First-principles data

Task: estimate the r2SCAN result for V6Ir3Rh (space group Amm2).
Answer: mean nearest-neighbour (NN) distance of iridium for a coordination number of 4 2.529 Å